DFT results

crystal; system; method; remark; result
an O vacancy in a stack of monoclinic HfO2(010) between Mo(110) electrodes; 4.5 Å from the electrode's outer plane at interface 2, in the monoclinic HfO2, at a site bonded to 3 Hf, 9.4×10¹³ per cm²; HSE06; "one site in one model; another charge is nearly as low"; "defect charge state q at the Fermi level of the electrode 2 e; number of electrons transferred from the defect to the electrode (Bader) 0.57; smallest Hf-Hf separation across the vacancy 3.62 Å"
La_Zr in a stack of (010)-oriented m-ZrO₂ between (001)-oriented TiN electrodes with an O excess of 5.5 nm⁻²; 7-fold O-coordinated site in m-ZrO₂, 8.5 Å from the electrode's outermost plane at interface 1, 9.2×10¹³ cm⁻²; LAK; one site in one model; "defect charge state q at the Fermi level of the electrode -1 e; number of electrons transferred from the defect to the electrode (Bader) -0.35; net atomic charge of La from Bader analysis 2.17 e"
interstitial H in a stack of orthorhombic Hf0.5Zr0.5O2 between TiN(111) electrodes with 5.6 more O per nm²; 5.6 Å from the electrode's outer plane at interface 1, in the orthorhombic Hf0.5Zr0.5O2, 6.3×10¹³ per cm²; LAK; "one site in one model; the oxide holds a little charge at the Fermi level"; defect charge state q at the Fermi level of the electrode -1 e
O vacancy in an W(110)/amorphous Al₂O₃/W(110) stack with 6.2 more O per nm²; interface 2, a-Al₂O₃ side, 7.9 Å from the electrode's surface plane, site bonded to 3 Al, 8.8×10¹³ /cm²; r²SCAN; one site in one model; "defect charge state q at the Fermi level of the electrode 2 e; smallest Al-Al separation across the vacancy 3.09 Å"
N on O's site in a stack of amorphous Al₂O₃ between TaN(001) electrodes with 4.8 more O per nm²; interface 1, a-Al₂O₃ side, 8.8 Å from the electrode's surface plane, site bonded to 3 Al, 8.0×10¹³ /cm²; r²SCAN; one site in one model; "defect charge state q at the Fermi level of the electrode -1 e; number of electrons transferred from the defect to the electrode (Bader) -0.38; net atomic charge of N from Bader analysis -2.43 e; distance from the N atom to its nearest bonded neighbour, Al 1.76 Å"
V_O defect in the TaC(001)–m-HfO₂(001)–TaC(001) sandwich; 3-fold Hf-coordinated site in m-HfO₂, 6.3 Å from the electrode's outermost plane at interface 1, 7.5×10¹³ cm⁻²; HSE06; one site in one model; "defect charge state q at the Fermi level of the electrode 0.00 e; number of electrons transferred from the defect to the electrode (Bader) 0.00; smallest Hf-Hf separation across the vacancy 3.32 Å"
interstitial F in a stack of amorphous SiO2 between Ru(0001) electrodes with 1.1 more O per nm²; 8.2 Å from the electrode's outer plane at interface 1, in the amorphous SiO2, 10.5×10¹³ per cm²; HSE06; "one site in one model; includes another atom's leaving its site; run without spin"; "defect charge state q at the Fermi level of the electrode -1 e; number of electrons transferred from the defect to the electrode (Bader) -0.50; distance from the F atom to its nearest bonded neighbour, Si 1.57 Å; net atomic charge of F from Bader analysis -0.87 e"
interstitial H in a stack of amorphous SiO₂ between Mo(110) electrodes with 1.8 more O per nm²; 7.1 Å from the outermost electrode plane at interface 1, in a-SiO₂, 8.9×10¹³ cm⁻²; r²SCAN; "one site in one model; another charge is nearly as low"; "defect charge state q at the Fermi level of the electrode 0.00 e; number of electrons transferred from the defect to the electrode (Bader) -0.02; net atomic charge of H from Bader analysis 0.64 e; distance from the H atom to its nearest bonded neighbour, O 0.970 Å"
O vacancy in a stack of orthorhombic Hf0.5Zr0.5O2 between W(001) electrodes; 9.0 Å from the surface atomic plane of the electrode at interface 2, on an orthorhombic Hf₀.₅Zr₀.₅O₂ site coordinated to 1 Hf and 2 Zr, areal concentration 7.5×10¹³ cm⁻²; HSE06; "one site in one model; another charge is nearly as low"; "defect charge state q at the Fermi level of the electrode 1 e; number of electrons transferred from the defect to the electrode (Bader) 0.24; shortest interatomic distance across the vacancy (Hf–Zr) 3.64 Å"
V_O defect in the TiN(001)–m-HfO₂(010)–TiN(001) sandwich; 4-fold Hf-coordinated site in m-HfO₂, 6.9 Å from the electrode's outermost plane at interface 2, 9.4×10¹³ cm⁻²; r²SCAN; one site in one model; "defect charge state q at the Fermi level of the electrode 0.00 e; number of electrons transferred from the defect to the electrode (Bader) -0.01; smallest Hf-Hf separation across the vacancy 3.28 Å"
oxygen vacancy in TaN(001)/a-HfO₂/TaN(001) stack with 4.8 extra O atoms per nm²; interface 2, a-HfO₂ side, 9.6 Å from the electrode's surface plane, site bonded to 4 Hf, 8.0×10¹³ /cm²; HSE06; one site in one model; "defect charge state q at the Fermi level of the electrode 0.00 e; smallest Hf-Hf separation across the vacancy 3.21 Å"
F_O in the Pt(111)/a-HfO₂/Pt(111) stack; interface 1, a-HfO₂ side, 9.0 Å from the electrode's surface plane, site bonded to 4 Hf, 9.9×10¹³ /cm²; HSE06; "one site in one model; run without spin"; "defect charge state q at the Fermi level of the electrode 1 e; number of electrons transferred from the defect to the electrode (Bader) 0.46; distance from the F atom to its nearest bonded neighbour, Hf 2.22 Å; net atomic charge of F from Bader analysis -0.83 e"
an O vacancy in a stack of amorphous HfO2 and amorphous SiO2 between TiN(001) electrodes with 1.7 more O per nm²; 11.4 Å from the electrode's outer plane at interface 1 (with the amorphous HfO2) and 0.8 Å from the boundary between the oxides, in the amorphous HfO2, at a site bonded to 2 Hf + 1 Si, 8.6×10¹³ per cm²; HSE06; one site in one model; "defect charge state q at the Fermi level of the electrode 0.00 e; number of electrons transferred from the defect to the electrode (Bader) 0.00; shortest interatomic distance across the vacancy (Si–Hf) 2.96 Å"
interstitial O in a stack of amorphous HfO₂ between W(110) electrodes with 6.2 more O per nm²; 8.5 Å from the outermost electrode plane at interface 1, in a-HfO₂, 8.8×10¹³ cm⁻²; LAK; one site in one model; "defect charge state q at the Fermi level of the electrode -2 e; number of electrons transferred from the defect to the electrode (Bader) -0.82; net atomic charge of O from Bader analysis -1.37 e"
V_O defect in the Ti₃AlC(001)–m-HfO₂(001)–Ti₃AlC(001) sandwich; 3-fold Hf-coordinated site in m-HfO₂, 7.5 Å from the electrode's outermost plane at interface 2, 7.5×10¹³ cm⁻²; LAK; one site in one model; "defect charge state q at the Fermi level of the electrode 0.00 e; number of electrons transferred from the defect to the electrode (Bader) 0.01"
oxygen vacancy in TiN(001)/a-SiO₂/TiN(001) stack with 1.7 extra O atoms per nm²; interface 1, a-SiO₂ side, 8.5 Å from the electrode's surface plane, site bonded to 2 Si, 8.6×10¹³ /cm²; r²SCAN; one site in one model; "defect charge state q at the Fermi level of the electrode 0.00 e; number of electrons transferred from the defect to the electrode (Bader) 0.00; smallest Si-Si separation across the vacancy 2.39 Å"
Al substituting for Si in a stack of amorphous SiO₂ sandwiched between W(110) electrodes, with 1.8 nm⁻² of excess O; interface 1, a-SiO₂ side, 9.5 Å from the electrode's surface plane, site bonded to 4 O, 8.8×10¹³ /cm²; r²SCAN; one site in one model; "defect charge state q at the Fermi level of the electrode -1 e; number of electrons transferred from the defect to the electrode (Bader) -0.39; net atomic charge of Al from Bader analysis 2.59 e; distance from the Al atom to its nearest bonded neighbour, O 1.73 Å"
O-vacancy defect in a sandwich of Ru(0001), amorphous HfO₂ and Ru(0001); interface 2, a-HfO₂ side, 7.3 Å from the electrode's surface plane, site bonded to 4 Hf, 10.5×10¹³ /cm²; LAK; "one site in one model; includes another atom's leaving its site"; "defect charge state q at the Fermi level of the electrode 2 e; number of electrons transferred from the defect to the electrode (Bader) 0.81"
O-vacancy defect in a sandwich of Pt(111), amorphous SiO₂ and Pt(111); interface 1, a-SiO₂ side, 8.5 Å from the electrode's surface plane, site bonded to 2 Si, 9.9×10¹³ /cm²; HSE06; "one site in one model; run without spin"; "defect charge state q at the Fermi level of the electrode 0.00 e; number of electrons transferred from the defect to the electrode (Bader) -0.01; smallest Si-Si separation across the vacancy 2.40 Å"
N_O in the Ru(0001)/a-Al₂O₃/Ru(0001) stack; interface 1, a-Al₂O₃ side, 8.4 Å from the electrode's surface plane, site bonded to 3 Al, 10.5×10¹³ /cm²; HSE06; "one site in one model; run without spin"; "defect charge state q at the Fermi level of the electrode -1 e; number of electrons transferred from the defect to the electrode (Bader) -0.47; distance from the N atom to its nearest bonded neighbour, Al 1.83 Å; net atomic charge of N from Bader analysis -2.43 e"
O vacancy in an Mo(110)/amorphous Al₂O₃/Mo(110) stack with 6.2 more O per nm²; interface 2, a-Al₂O₃ side, 7.5 Å from the electrode's surface plane, site bonded to 3 Al, 8.9×10¹³ /cm²; LAK; "one site in one model; another charge is nearly as low"; "defect charge state q at the Fermi level of the electrode 2 e; number of electrons transferred from the defect to the electrode (Bader) 0.99"
interstitial O in a stack of amorphous Al2O3 between TiN(001) electrodes; 7.4 Å from the electrode's outer plane at interface 1, in the amorphous Al2O3, 8.6×10¹³ per cm²; r²SCAN; "one site in one model; includes another atom's leaving its site"; "defect charge state q at the Fermi level of the electrode -2 e; number of electrons transferred from the defect to the electrode (Bader) -1.32; net atomic charge of O from Bader analysis -1.68 e; distance from the O atom to its nearest bonded neighbour, Al 1.72 Å"